Computed values

| compound | system | functional | remark | result |
|---|---|---|---|---|
| first activated complex formed when an aqueous HF2⁻ ion breaks the silicon–nitrogen bond of the SiCN model compound Si(OH)3-NHCH3 | 3 further explicit waters, etchant at 1 mol/L, associative path; at this point: Si-F forms | B3LYP-D4/C-PCM | - | Si-N bond distance (bond to the leaving group) 1.871 angstrom; imaginary-mode frequency ν_i (magnitude) 133 cm^-1; silicon–fluorine separation along the forming bond 2.451 angstrom; forming bond–leaving group bond angle 168 deg |
| V_O near the a-Al2O3/a-In3GaZn2O8 interface | d = 2.6 Å from interface 1 into a-In3GaZn2O8, first shell 3 In / 1 Zn, E_F = E_V (a-In3GaZn2O8), μ ref. O2 molecule | DFT-HSE06 | one site in one model; not checked against measurements | defect formation energy in charge state 0 3.27 eV |